Simulation summary

Crystal  Case  Method  Remark  Result
a free-standing (110) film of 6 cation layers cut from tetragonal (P42/nmc) Hf0.5Zr0.5O2  indexed on a 3.6 × 3.6 × 5.2 Å cell, Hf and Zr in alternate planes, with 2 × (O replaced by 2 F) on each face per 26 Å² cell  r²SCAN on r²SCAN+rVV10 geometries  not checked against measurements  energy of the crystal that it was cut from relative to the bulk monoclinic (P21/c) phase 114.1 meV per cation
a free-standing (201) film of 3 cation layers cut from antipolar orthorhombic (Pbca) ZrO2  indexed on a 10.1 × 5.3 × 5.1 Å cell, bare  r²SCAN on r²SCAN+rVV10 geometries  not checked against measurements  energy of the crystal that it was cut from relative to the bulk monoclinic (P21/c) phase 39.8 meV per cation
freestanding (111)-oriented HfO$_2$ thin film 5 cation layers thick, cut from the ferroelectric orthorhombic Pca2_1 phase  polar axis c, with 1 × (3 O replaced by 2 N) on each face per 45 Å² cell  r²SCAN on r²SCAN+rVV10 geometries  not checked against measurements  energy of the crystal that it was cut from relative to the bulk monoclinic (P21/c) phase 61.7 meV per cation; vacuum level at the polarization's positive face minus that at its negative face -0.76 eV